Within r²SCAN, CaSmHf3N5 in R3m (remark: 4f levels left out) is found to have a calculated bandgap energy of 0.00 eV. Within G0W0 with spin-orbit coupling, Zn2SnGeP4 in I-4 is found to have a calculated bandgap energy of 1.91 eV. Within evGW0, Ga4SnO7 in Pmn21 is found to have a calculated bandgap energy of 5.15 eV. Ti16NiPt16Ge16 in I-43m was studied in HSE06, where its calculated bandgap energy equals 1.22 eV. Rb2MgBr2Cl2 in I4/mmm was studied in HSE06, where its calculated bandgap energy equals 5.25 eV. Th(CO3)(OH)2 in P21 was studied in HSE06, where its calculated bandgap energy equals 6.59 eV. Within HSE06, Zn2SnSiN4 in Pmn21 is found to have a calculated bandgap energy of 2.59 eV. Within r²SCAN, Li7Zn8N8 in F-43m is found to have a calculated bandgap energy of 0.00 eV.